r2SCAN gives a (101̄)-oriented AgScS₂O₈ surface (space group C2/m) (2 O termination above 2 O and S) a surface formation energy of 0.3 J/m².

r2SCAN predicts that a (102̄)-oriented TiInCoS₃ surface (space group P2₁/m) (S (out of TiS) termination above Ti (out of TiS) and InS) has a surface formation energy of 0.2 J/m².

r2SCAN+U gives a (201)-oriented Ni₃O₄ surface (space group Cmmm) (O termination above Ni₃O₂) a surface formation energy of 1.2 J/m².

r2SCAN+rVV10 gives a (110)-oriented rock-salt europium(II) sulfide surface (space group Fm3̄m) (a half-occupied layer of EuS termination above EuS) a surface formation energy of 1.0 J/m².

r2SCAN gives a (110)-oriented GaY surface (space group Cmcm) (Y termination above Ga) a surface formation energy of 1.6 J/m².

r2SCAN+U gives a (111)-oriented double perovskite In₂MnNiO₆ surface (3 O termination above O) a surface formation energy of 1.3 J/m².

r2SCAN predicts that a (100)-oriented Y₄GeO₈ surface (space group Pnma) (2 O termination above Y and Ge) has a surface formation energy of 0.8 J/m².

r2SCAN+rVV10 gives a (001)-oriented InSbSe₃ surface (space group Pnma) (Se termination above Sb) a surface formation energy of 0.2 J/m².

r2SCAN gives the (100) surface of SrS3 (space group P-421m) (ending in S over SrS) a surface formation energy of 0.4 J/m².

r2SCAN gives a (110)-oriented delta′-dititanium nitride surface (Ti₂N termination above Ti₂N) a surface formation energy of 3.0 J/m².

r2SCAN gives a (001)-oriented Nd₂Li₂Si₃ surface (space group Cmcm) (Li termination above Si) a surface formation energy of 1.1 J/m².

r2SCAN predicts that a (100)-oriented Ga₃Mn surface (space group P4₂/mnm) (a half-occupied layer of Ga termination above Mn) has a surface formation energy of 1.1 J/m².

r2SCAN+rVV10 gives a (0001)-oriented SrC₁₈ surface (space group P6̄2m) (a half-occupied layer of Sr termination above 6 C) a surface formation energy of 0.7 J/m².

r2SCAN gives a (101̄0)-oriented D019 GaFe₃ surface (FeGa termination above 2 Fe) a surface formation energy of 1.8 J/m².

r2SCAN predicts that a (111)-oriented Pt₃Ba₂O₈ surface (space group C2/m) (O termination above PtO) has a surface formation energy of 1.0 J/m².

r2SCAN predicts that a (120)-oriented SnZn₂GeN₄ surface (space group Pmn2₁) (ZnN termination above Sn, N and ZnN) has a surface formation energy of 1.5 J/m².